Computed values

| Formula | Space group | Functional | Density [g/cm³] | Energy above competing phases [meV/atom] | Cohesive energy [eV/atom] | lab value |
|---|---|---|---|---|---|---|
| BeLa2O4 | Pnma, #62 | DFT-r2SCAN | 5.45 | 20 | 6.75 | - |
| PbSrO3 | Cmcm, #63 | DFT-r2SCAN | 7.87 | 26 | 4.53 | PbSrO3 (perovskite, Pnma): density 7.828 g/cm³ (from unit-cell volume) |